First-principles data

## a-HfO2 slab with 6.7 surface OH per nm², tetrakis(ethylmethylamido)hafnium adsorbed on a full inhibitor layer of acetylacetone (enol) (bound by Hacac + OH* → C5H7O2* + H2O; 3.3 per nm²), 1.19 nm² cell
transition-state theory on r2SCAN+rVV10 results
remark: not checked against measurements; crowded by its periodic images; one patch of a glass that a learned potential made; with estimated vibrations
log10 of the rate constant of molecular desorption in s⁻¹ (150 °C): 12.7

## clean Cu(111), tricarbonyl(2,3-dimethylbutadiene)ruthenium adsorbed on a full inhibitor layer of butanethiol (bound by BuSH → C4H9S* + ½ H2; 6.1 per nm²), 1.48 nm² cell
transition-state theory on optB88-vdW//r2SCAN+rVV10 results
remark: not checked against measurements; with estimated vibrations
log10 of the rate constant of molecular desorption in s⁻¹ (150 °C): 12.8

## methylated a-SiO2 (SiOCH model) with 2.8 Si-CH3 and 1.4 OH per nm², tricarbonyl(trimethylenemethane)ruthenium adsorbed on a full inhibitor layer of HCOOH (bound by HCOOH + OH* → CHO2* + H2O; 1.4 per nm²), less one molecule per cell,, 1.45 nm² cell
transition-state theory on ωB97M-V//r2SCAN+rVV10 results
remark: not checked against measurements; one patch of a glass that a learned potential made; the slab may have a lower form; with estimated vibrations
log10 of the rate constant of molecular desorption in s⁻¹ (150 °C): 12.1

## Si(100)-2×1:H, with a single H on every dimer atom, methoxo(methyl)bis(methylcyclopentadienyl)hafnium adsorbed, 1.18 nm² cell
transition-state theory on HSE06-D3(BJ)//r2SCAN+rVV10 results
remark: not checked against measurements
log10 of the rate constant of molecular desorption in s⁻¹ (150 °C): 9.8
log10 of the rate constant of molecular desorption in s⁻¹ (250 °C): 11.5
log10 of the rate constant of molecular desorption in s⁻¹ (350 °C): 12.7

## a-Al2O3 slab with 7.2 surface OH per nm², bis(cyclopentadienyl)dihydridomolybdenum adsorbed on a full inhibitor layer of aniline (bound by aniline + OH* → C6H6N* + H2O; 4.5 per nm²), 1.11 nm² cell
transition-state theory on HSE06-D3(BJ)//r2SCAN+rVV10 results
remark: not checked against measurements; one patch of a glass that a learned potential made; the slab has a lower form; with estimated vibrations
log10 of the rate constant of molecular desorption in s⁻¹ (150 °C): 11.9
log10 of the rate constant of molecular desorption in s⁻¹ (250 °C): 12.9

## β-Si3N4(0001) with 6.0 OH and 6.0 NH per nm², carrying the product of Mo(CO)6 → Mo(CO)5* + CO, H2 adsorbed, 1.50 nm² cell
transition-state theory on ωB97M-V//r2SCAN+rVV10 results
remark: not checked against measurements; the slab has a lower form
log10 of the rate constant of molecular desorption in s⁻¹ (250 °C): 13.0
log10 of the rate constant of molecular desorption in s⁻¹ (350 °C): 13.0
log10 of the rate constant of molecular desorption in s⁻¹ (450 °C): 13.0

## clean TiN(100) surface, dicarbonyl(methylcyclopentadienyl)(nitrosyl)molybdenum adsorbed on a full inhibitor layer of acetylacetone (enol) (bound by Hacac → C5H7O2* + ½ H2; 3.4 per nm²), less one molecule per cell,, 1.78 nm² cell
transition-state theory on r2SCAN+rVV10 results
remark: not checked against measurements; it binds more strongly between the inhibitors; with estimated vibrations
log10 of the rate constant of molecular desorption in s⁻¹ (150 °C): 12.2

## bare W(110), HfI4 adsorbed on a full inhibitor layer of butylphosphonic acid (bound by BuPO3H2 → PC4H10O3* + ½ H2; 5.4 per nm²), 1.48 nm² cell
transition-state theory on rev-vdW-DF2//r2SCAN+rVV10 results
remark: not checked against measurements; with estimated vibrations
log10 of the rate constant of molecular desorption in s⁻¹ (150 °C): 12.4

## bare Ru(0001), tricarbonyl(2,3-dimethylbutadiene)ruthenium adsorbed on a full inhibitor layer of acetylacetone (enol) (bound by Hacac → C5H7O2* + ½ H2; 2.5 per nm²), 1.57 nm² cell
transition-state theory on rev-vdW-DF2//r2SCAN+rVV10 results
remark: not checked against measurements; it binds more strongly between the inhibitors; rates may be too high at low temperature; with estimated vibrations
log10 of the rate constant of molecular desorption in s⁻¹ (150 °C): 11.9

## NH2/NH3-terminated AlN(0001), with NH2 on 3/4 and NH3 on 1/4 of the topmost Al atoms, Mo(CO)6 adsorbed, 1.00 nm² cell
transition-state theory on r2SCAN+rVV10 results
remark: not checked against measurements; the polar slab has an unscreened field
log10 of the rate constant of molecular desorption in s⁻¹ (150 °C): 12.4

## clean Mo(110), bis(tert-butylimido)bis(dimethylamido)molybdenum adsorbed on a full inhibitor layer of butanal (bound by butanal → C4H7O* + ½ H2; 5.9 per nm²), 1.54 nm² cell
transition-state theory on r2SCAN+rVV10 results
remark: not checked against measurements; with estimated vibrations
log10 of the rate constant of molecular desorption in s⁻¹ (150 °C): 12.7

## amorphous TiO2 with 4.1 OH per nm², tetrakis(dimethylamido)hafnium adsorbed on a full inhibitor layer of 3-hexyne (bound by hexyne + H* → C6H11*; 2.7 per nm²), 1.46 nm² cell
transition-state theory on r2SCAN+rVV10 results
remark: not checked against measurements; one patch of a glass that a learned potential made; with estimated vibrations
log10 of the rate constant of molecular desorption in s⁻¹ (150 °C): 12.4

## Cu2O(100) with bridging OH at an areal density of 5.6/nm², standing in for copper's native oxide, tricarbonyl(trimethylenemethane)ruthenium adsorbed on a full inhibitor layer of butanethiol (bound by BuSH + OH* → C4H9S* + H2O; 5.6 per nm²), less one molecule per cell,, 1.43 nm² cell
transition-state theory on HSE06-D3(BJ)//r2SCAN+rVV10 results
remark: not checked against measurements; with estimated vibrations
log10 of the rate constant of molecular desorption in s⁻¹ (150 °C): 12.5